{"formula": "cubic LaScAl2", "sg": "Fm-3m, No. 225", "case": "neutral lanthanum antisite on the aluminum site (La_Al), 64-atom supercell", "xc": "PBEsol", "density of states N(E) averaged over approximately EF ± 0.4 eV [states/eV per atom]": 0.560}